Calculated properties

DFT (r2SCAN) run on CuZnAs (P-3m1, no. 164), (0001) surface, thickness t = 7.2 Å finished: calculated band gap = 0.0 eV
HISS run on ordered Ga0.2Al0.8N (Immm, no. 71), (001) surface, thickness t = 21.7 Å finished: calculated band gap = 3.0 eV
HSEsol run on Mg2LaAu4Zn (R-3m, no. 166), (11-20) surface, thickness t = 11.3 Å finished: calculated band gap = 0.0 eV
hybrid DFT (HSE06) run on Pb2O3 (R-3, no. 148), (11-20) surface, thickness t = 11.5 Å finished: calculated band gap = 2.1 eV
HSE03 run on Fe2Au4Pd3 (C2/m, no. 12) finished: calculated band gap = 0.0 eV
hybrid DFT (HSE06) run on NbW2 (Cmmm, no. 65), (100) surface, thickness t = 4.8 Å finished: calculated band gap = 0.0 eV
hybrid DFT (HSE06) run on BiSb7 (R3m, no. 160) finished: calculated band gap = 0.0 eV
hybrid DFT (HSE06) run on MoPd5, film, in (10-10) orientation,, thickness ≈ 8 Å, indexed as {11-20} in the underlying hexagonal cell, Pt substituted for the outermost Pd finished: calculated band gap = 0.0 eV